Q: What does r²SCAN shifted to the HSE06 gap give for H-LaBO<sub>3</sub>?
A: The refractive index at 589 nm (at 23° from c) is 1.75, the refractive index at 589 nm (along b) is 1.84 and the refractive index at 589 nm (at 41° from a) is 1.87.
When LaBO3 (Pnma) is measured, the refractive index is 1.856 (at 589 nm, middle principal value).

Task: estimate the r²SCAN+rVV10 shifted to the HSE06 gap result for monoclinic Ba₃La₂P₆U [C2/m].
Answer: refractive index at 589 nm (at 4° from a) 3.49, refractive index at 589 nm (nearly perpendicular to the ab plane) 3.35 and refractive index at 589 nm (along b) 3.82

Task: estimate the r²SCAN+rVV10 shifted to the HSE06 gap result for rhombohedral Sn<sub>3</sub>GeTe<sub>4</sub> [R3m, #160].
Answer: refractive index at 589 nm (across c) 4.25 and refractive index at 589 nm (along c) 4.80

Task: estimate the r²SCAN+rVV10 shifted to the HSE06 gap result for triclinic Ag<sub>2</sub>CdPdCl<sub>6</sub> [P1, #1].
Answer: refractive index at 589 nm (at 56° from a) 1.98, refractive index at 589 nm (at 19° from b) 2.39 and refractive index at 589 nm (at 24° from c) 2.50

Q: What does r²SCAN shifted to the HSE06 gap with spin–orbit coupling give for rhombohedral Na<sub>6</sub>Pb<sub>3</sub>P<sub>4</sub>S<sub>16</sub> [R3m, #160]?
A: The refractive index at 589 nm (across c) is 2.51 and the refractive index at 589 nm (along c) is 2.41.

Q: What does r²SCAN shifted to the HSE06 gap give for KPdAlF6 [P312]?
A: The refractive index at 589 nm (across c) is 1.47 and the refractive index at 589 nm (along c) is 1.42.

Q: What does r²SCAN+U shifted to the HSE06 gap give for rhombohedral NiGeO<sub>3</sub> [R-3, #148]?
A: The refractive index at 589 nm (across c) is 2.00 and the refractive index at 589 nm (along c) is 2.01.

Q: What does r²SCAN shifted to the HSE06 gap give for monoclinic B₄EuO₁₂Sc₃ [C2/c]?
A: The refractive index at 589 nm (at 37° from a) is 1.82, the refractive index at 589 nm (along b) is 1.94 and the refractive index at 589 nm (at 52° from c) is 2.08.

Task: estimate the r²SCAN+rVV10 shifted to the HSE06 gap result for orthorhombic AgSe<sub>3</sub>I [Pmna, #53].
Answer: refractive index at 589 nm (along a) 3.11, refractive index at 589 nm (along b) 2.67 and refractive index at 589 nm (along c) 3.38

Q: What does r²SCAN+U shifted to the HSE06 gap give for trigonal SrZnCoF<sub>6</sub> [P-31c, #163]?
A: The refractive index at 589 nm (across c) is 1.48 and the refractive index at 589 nm (along c) is 1.47.

Task: estimate the r²SCAN+rVV10 shifted to the HSE06 gap result for triclinic C<sub>28</sub>H<sub>26</sub>CuN<sub>4</sub>O<sub>10</sub> [P-1, #2].
Answer: refractive index at 589 nm (at 38° from b) 1.61, refractive index at 589 nm (at 47° from c) 1.68 and refractive index at 589 nm (at 36° from a) 1.86

Q: What does r²SCAN+rVV10 shifted to the HSE06 gap give for orthorhombic K<sub>2</sub>CdZnAs<sub>2</sub> [Ibam, #72]?
A: The refractive index at 589 nm (along a) is 3.43, the refractive index at 589 nm (along b) is 3.23 and the refractive index at 589 nm (along c) is 3.41.